Calculated properties

| Crystal | Symmetry | System | Method | Remark | Result | experiment |
|---|---|---|---|---|---|---|
| BaCr2O5 | Pmmn | uniaxial [001] strain of +4.5% | DFT (LDA) | doubtful: the gap is so narrow that the bands may be crossed or inverted | calculated smallest direct gap 0.103 eV | - |
| HfPbO4 | Cmmm | - | DFT-HSE06 | - | calculated smallest direct gap 2.629 eV; shear modulus (Hill average) 83.87 GPa; Young's modulus (Hill average) 219.7 GPa; Poisson's ratio (Hill average) 0.310; longitudinal speed of sound in a polycrystal 5.660 km/s; transverse speed of sound in a polycrystal 2.970 km/s | - |
| CdZnS2 | P-4m2 | biaxial ε_∥ = -0.8%, (110) plane | DFT-PBEsol | - | calculated smallest direct gap 1.363 eV | - |
| WMoAs2Br2 | P3m1 | - | TASK | - | calculated smallest direct gap 1.115 eV | - |
| ZnIn2GeAs4 | I-42m | - | PBEsol0 | - | calculated smallest direct gap 1.316 eV | - |
| LaTlSeTe | R3m | - | DFT-HSE06 | - | calculated smallest direct gap 2.651 eV; shear modulus (Hill average) 17.51 GPa; Young's modulus (Hill average) 44.01 GPa; elastic constant C11 58.57 GPa; elastic constant C12 18.00 GPa; elastic constant C13 19.41 GPa | - |
| stannite-type Cu2HgGeS4 | - | biaxial ε_∥ = +1%, (100) plane | HSE12+SOC | - | calculated smallest direct gap 1.594 eV; energy relative to the unstrained cell 1.001 meV/atom; mean in-plane stress, positive in tension 0.795 GPa | unstrained Cu2HgGeS4 (high-temperature orthorhombic, Pmn21): band gap 1.6 eV |
| Sc2BiSbS6 | Cm | on the lattice of Sc2BiSbSe6 | DD-RSH-CAM | - | calculated smallest direct gap 2.270 eV | - |
| BaCaBiBr | R-3m | uniaxial [1-100] strain of -4.5% | DFT-HSE06 | - | calculated smallest direct gap 2.329 eV | - |
| KNbO3 | P4mm | +1.8% shear, axes [110] and [001] | DFT-PBEsol | - | calculated smallest direct gap 2.775 eV | - |
| C2HCl5 | Pnma | +2.4% axial strain along [001] at fixed cross-section | SCAN0 | - | calculated smallest direct gap 7.226 eV | - |
| ScBiS3 | R3c | +1% biaxial strain in the (0001) plane | B3LYP | - | calculated smallest direct gap 2.933 eV | - |
| Bi6O8S | R-3 | - | DFT-HSE06 | - | calculated smallest direct gap 2.997 eV | - |
| C10H4N2S2 | P-1 | +1% biaxial strain in the (010) plane, other dimensions held | HSE06+D3 | - | calculated smallest direct gap 3.036 eV; hole mass (harmonic mean over directions) 2.265 m_e | - |
| F | R-3m | under an applied pressure of 4 GPa | DD-RSH-CAM | - | calculated smallest direct gap 12.38 eV | - |
| C4Cl3CoO4Pb | R3 | - | DD-RSH-CAM | - | calculated smallest direct gap 5.860 eV | - |
| Sc2In3YN6 | P3m1 | - | DFT-HSE06 | - | calculated smallest direct gap 2.539 eV | - |
| GeH4 | C2/c | under an applied pressure of 2 GPa | r2SCAN+D3(BJ) | - | calculated smallest direct gap 6.121 eV | - |
| C10CdMn2O10 | P-1 | - | CAM-B3LYP | - | calculated smallest direct gap 7.135 eV | - |
| ZrSnSSe3 | - | two-dimensional (2D) nanosheet, uniaxial strain ε_yy = +1%, y in-plane and ⊥ shortest lattice vector | DFT-HSE06 | - | calculated smallest direct gap 1.364 eV | - |
| CdPb4SSe4 | I4/m | - | DFT-HSE06 | - | calculated smallest direct gap 1.431 eV | - |
| Ca2BiInS5 | Cmc21 | under an applied pressure of 6 GPa | AM05 | - | calculated smallest direct gap 1.838 eV | - |
| BaGa2B2O7 | Cmcm | biaxial ε_∥ = -3%, (001) plane | TASK | - | calculated smallest direct gap 6.261 eV | - |
| AgVO3 | C2/m | keeping the AgTaO3 lattice | PBE0 | - | calculated smallest direct gap 3.632 eV; median energy of the optical transitions 7.401 eV | - |
| SnC | P63mc | uniaxial [11-20] strain of -1.6% | DFT (LDA) | - | calculated smallest direct gap 0.921 eV | - |
| Ti2SSe3 | - | two-dimensional (2D) nanosheet, keeping the Sn2SSe3 lattice | DFT-PBEsol | doubtful: the cells may differ in a second way, such as a distortion that only some of them made, so their differences needn't come from the stated change | calculated smallest direct gap 0.423 eV | - |
| C4H8N2O2Se | P-1 | under an applied pressure of 1.5 GPa | HSE06+D3 | - | calculated smallest direct gap 3.376 eV; hole mass (harmonic mean over directions) 2.984 m_e | - |
| zinc-blende CdSe | F-43m | - | HSEsol | - | calculated smallest direct gap 1.419 eV | band gap 1.7 eV (zincblende, 300 K) |
| In3GaAs3Sb | Amm2 | - | DFT-HSE06 | - | calculated smallest direct gap 0.338 eV; hole mass (harmonic mean over directions) 0.061 m_e; shear modulus (Hill average) 30.97 GPa; Young's modulus (Hill average) 78.57 GPa; Poisson's ratio (Hill average) 0.268; Vickers hardness (empirical estimate) 4.677 GPa | - |
| SnTe | - | sheet | DFT-PBEsol | - | calculated smallest direct gap 0.551 eV | - |
| Mg3Sn2ZnO6 | P4mm | under an applied pressure of 1.5 GPa | HSE06+D3 | - | calculated smallest direct gap 2.744 eV | - |
| CsPbSiO3F | P-6m2 | keeping the CsPbCO3F lattice | GW (G0W0 from HSE06) | - | calculated smallest direct gap 5.838 eV | - |